DFT results

| compound | case | theory | remark | ionisation energy (mean of both faces) [eV] | electron affinity (mean of both faces) [eV] | calculated band gap (counting any surface states) [eV] |
|---|---|---|---|---|---|---|
| a free-standing (110) film of 8 cation layers cut from monoclinic (P21/c) HfO2 | with 4 H2O taken up on each face per 38 Å² cell | r2SCAN+rVV10 | not checked against measurements; some molecules are loosely bound and turn easily; sensitive to the arrangement of H; the k-mesh can miss a band edge | 6.72 | 1.96 | 4.76 |